| compound | system | theory | remark | result |
|---|---|---|---|---|
| GaMe3 adsorbed on amorphous Al2O3 with 7.2 F per nm² | coverage 0.90 per nm², intact | HSE06-D3//r2SCAN+rVV10 | not checked against measurements; one small patch, and a learned potential made the glass; the surface is metastable, as it has a lower form; at best metastable, as a reacted form is lower in r2SCAN+rVV10; a bond of the surface opens | ΔE_ads (negative means binding) -0.96 eV |
| SOCl2 adsorbed on silanol-terminated α-quartz SiO2(0001), 9.7 geminal Si–OH nm⁻² | non-dissociative adsorption, θ = 0.70 nm⁻² | rev-vdW-DF2//r2SCAN+rVV10 | the same calculation in r2SCAN+rVV10 missed its lab check | ΔE_ads (negative means binding) -0.30 eV |
| BuPO3H2 adsorbed on bare Ru(0001) | non-dissociative adsorption, θ = 0.63 nm⁻² | vdW-DF2 | the same calculation in r2SCAN+rVV10 missed its lab check | ΔE_ads (negative means binding) -1.16 eV |
| H2S on clean Cu(111) | non-dissociative adsorption, θ = 1.14 nm⁻² | vdW-DF2 | the same calculation in r2SCAN+rVV10 missed its lab check | ΔE_ads (negative means binding) -0.26 eV |
| HF/Si(111):OH, with each top-layer Si bonded to a single OH | non-dissociative adsorption, θ = 0.87 nm⁻² | ωB97M-V//r2SCAN+rVV10 | not checked against measurements; an idealized termination | ΔE_ads (negative means binding) -0.70 eV |
| POF3 adsorbed on Rh(211) | - | RPBE//rev-vdW-DF2 | the same calculation in rev-vdW-DF2 missed its lab check; some starts fell apart, so it may be short-lived | binding energy to the surface (negative if bound) 0.06 eV; formation energy w.r.t. H2O(g) + PH3(g) + HF(g) + H2(g) -1.17 eV |
| SiCl4 adsorbed on aminated monoclinic HfO2(001), with 3.8 bridging NH2 and 3.8 bridging OH per nm² | non-dissociative adsorption, θ = 0.95 nm⁻² | HSE06-D3//r2SCAN+rVV10 | not checked against measurements; the surface is metastable, as it has a lower form | ΔE_ads (negative means binding) -1.60 eV |
| BH3 on clean Mo(110) | non-dissociative adsorption, θ = 0.89 nm⁻² | vdW-DF2 | the same calculation in r2SCAN+rVV10 missed its lab check; counts from the monomer, though the vapour can be largely dimers | ΔE_ads (negative means binding) -2.02 eV |
| C2H6(ads) on Si-terminated MoSi2(112), tetragonal phase | - | RPBE//rev-vdW-DF2 | the same calculation in rev-vdW-DF2 missed its lab check | binding energy to the surface (negative if bound) 0.12 eV; formation energy with CH4(g) and H2(g) as reference states 0.94 eV |
| C2H6 adsorbed on W(110), with half a layer of O in threefold hollows (2×1) | coverage 0.88 per nm², intact | r2SCAN+rVV10 | not checked against measurements | ΔE_ads (negative means binding) -0.32 eV |
| SiH3(NMe2) adsorbed on bare RuAl(110) | non-dissociative adsorption, θ = 1.00 nm⁻² | r2SCAN+rVV10 | this method missed its lab check; at best metastable, as a reacted form is lower in r2SCAN+rVV10 | ΔE_ads (negative means binding) -1.15 eV |
| H2O on β-Si3N4(0001) with surface coverages of 6.0 NH2/nm² and 6.0 NH/nm² | non-dissociative adsorption, θ = 0.67 nm⁻² | RPBE-D3//r2SCAN+rVV10 | not checked against measurements | ΔE_ads (negative means binding) -0.55 eV |